DFT results

| formula | symmetry | theory | hyperbolic spectral bandwidth Δ(ħω) [eV] | mean imaginary dielectric constant ε₂ due to interband transitions at wavelengths of 800 to 2500 nm |
|---|---|---|---|---|
| Mg8Ga2Sn | C2/m | r²SCAN | 0.00 | 40 |
| MgNi5Zn4 | P4/mmm | r²SCAN | 0.00 | 28 |
| PdRh2Zr3 | P4/mmm | r²SCAN | 0.00 | 33 |
| ZnPd4Sr2Ge3 | P-4m2 | r²SCAN | 0.00 | 36 |
| Ca2Ir2Ga3Sn | Cm | r²SCAN | 0.00 | 25 |
| Al4Zn3PdLa2 | P-4m2 | r²SCAN | 0.00 | 29 |
| Ga2Ag4MgCa | R-3m | r²SCAN | 0.00 | 30 |
| YAuBi2 | I4/mmm | r2SCAN+rVV10 | 0.00 | 39 |
| Ga3PtSc4 | P4/mmm | r²SCAN | 0.00 | 37 |
| InRhMg2 | P4/mmm | r²SCAN | 0.00 | 38 |
| LaNiZnAl | R3m | r²SCAN | 0.00 | 40 |
| Zr2Y | Cmcm | r²SCAN | 0.00 | 46 |